First-principles data

According to optB88-vdW//rev-vdW-DF2, CH2CCHCH/Rh(111) (remark: the same calculation in rev-vdW-DF2 missed its lab check) has a formation energy referenced to gas-phase CH4 and H2 of 3.48 eV.

At the hybrid DFT (HSE06) level, substitutional N at the O site in amorphous InGaZnO4 (oxygen position formerly bound to gallium (1.83 Å) and zinc (1.93, 1.96 Å), electron chemical potential at the CBM, atomic references ½N2 and ½O2) (remark: a learned potential made the glass; not checked against measurements, and a related check on crystals missed; one site in one model; includes a lasting rearrangement of the glass) shows an E^f (q = +1) of 5.78 eV.

At the r²SCAN+rVV10//rev-vdW-DF2 level, atomic H adsorbed on Si-terminated CoSi2(111) precovered with 2.0 Co(Cp) per nm² (1.49 nm² cell) (remark: the same calculation in rev-vdW-DF2 missed its lab check on clean surfaces) shows a formation energy relative to H2(g) of -0.41 eV.

According to rev-vdW-DF2, CH2CH2OH adsorbed on Mo(110) precovered with 5.3 Br per nm² (1.12 nm² cell) (remark: this method missed its lab check on clean surfaces; the layer rearranges into a higher form than its reference, and a lower one may exist) has a formation energy referenced to gas-phase CH4, H2O and H2 of 1.47 eV and a change in adsorption energy relative to the clean surface (positive = weaker binding) of 0.58 eV.

According to RPBE//rev-vdW-DF2, CCHC(C)CH(C)O adsorbed on Ru(10-11) (remark: the same calculation in rev-vdW-DF2 missed its lab check) has a formation energy referenced to gas-phase CH4, H2O and H2 of 8.71 eV.

According to optB88-vdW//rev-vdW-DF2, a PO adsorbate on γ-phase TiAl(110) with Al termination (remark: the same calculation in rev-vdW-DF2 missed its lab check) has a formation energy referenced to gas-phase H2O, PH3 and H2 of -1.73 eV.

According to optB88-vdW//rev-vdW-DF2, HfF on Hf/N-terminated HfN(100) (remark: the same calculation in rev-vdW-DF2 missed its lab check; the program warned about an electronic state) has an E_f [reference phases: Hf(s), HF(g), H2(g)] of -0.93 eV.

At the hybrid DFT (HSE06) level, an O vacancy near the interface of SiO2 on Si(001) (model 3) (2.7 Å into the amorphous SiO2 from interface 1, at a site bonded to 2 Si, Fermi level at the VBM of Si, against O2 molecules) (remark: one site in one model; not converged with the cell's size; not checked against measurements) shows a defect formation energy E_f for q = +2 of 8.64 eV.

According to optB88-vdW//rev-vdW-DF2, OCHC(O)O/Cu(111) (remark: the same calculation in rev-vdW-DF2 missed its lab check) has a formation energy referenced to gas-phase H2O, CH4 and H2 of 3.69 eV.

At the HSE06 (relaxed in HSE06) level, a hole-induced peroxide defect (self-trapped holes, net charge +2) in amorphous In-Ga-Zn oxide of atomic ratio In:Ga:Zn = 2:1:2 (EF at the conduction band minimum, pristine-film reference, on atoms within a few Å of an O site with states at the VBM (original first shell: 1 Zn at 1.98 Å, 2 In at 2.13 and 2.14 Å)) (remark: a learned potential made the glass; not checked against measurements, and a related check on crystals missed; one site in one model) shows an E^f (q = +2) of 2.24 eV.

According to hybrid DFT (HSE06), V_O near the a-SiO2/a-InGaZnO4 interface (distance to interface 1 = 3.2 Å, in a-SiO2, Si coordination number 2, EF − E_VBM(a-InGaZnO4) = 0, μ from the O2 molecule) (remark: one site in one model; includes a wider rearrangement of the stack; not converged with the cell's size; not checked against measurements) has a defect formation energy E_f for q = +2 of -0.67 eV.

At the rev-vdW-DF2 level, PO on Ni-terminated δ-Ni2Si(100), indexed with b < a < c (remark: this method missed its lab check) shows a formation energy referenced to gas-phase H2O, PH3 and H2 of -1.05 eV.